Formula  Space group  Case  Functional  Remark  Result
LiTaO3 (lithium tantalate)  R3c  LiNbO3-type structure, in biaxial tension in (11-20), equal strains in the plane, free along its normal  RPBE  the structure may change to another form before the highest stress; past the first instability in r2SCAN  mean in-plane true stress (at 8.2% biaxial strain) 9.58 GPa; mean in-plane true stress (at 8.5% biaxial strain) 9.56 GPa; mean in-plane true stress (at 9% biaxial strain) 9.71 GPa; mean in-plane true stress (at 10% biaxial strain) 10.1 GPa; mean in-plane true stress (at 12% biaxial strain) 11.0 GPa; mean in-plane true stress (at 12.9% biaxial strain) 11.3 GPa
GeTe (germanium telluride)  R3m  polar rhombohedral structure, in biaxial tension in (0001), equal strains in the plane, free along its normal  RPBE  -  mean in-plane true stress (at 0.8% biaxial strain) 0.60 GPa; mean in-plane true stress (at 2% biaxial strain) 1.44 GPa
PtAl2 (platinum dialuminide)  Fm-3m  fluorite-type structure, in biaxial tension in (110), equal strains in the plane, free along its normal  RPBE  past the first instability in r2SCAN  mean in-plane true stress (at 4% biaxial strain) 4.49 GPa; mean in-plane true stress (at 4.9% biaxial strain) 4.70 GPa; mean in-plane true stress (at 5.2% biaxial strain) 4.68 GPa; mean in-plane true stress (at 5.4% biaxial strain) 4.66 GPa; mean in-plane true stress (at 5.7% biaxial strain) 4.56 GPa; mean in-plane true stress (at 6% biaxial strain) 4.35 GPa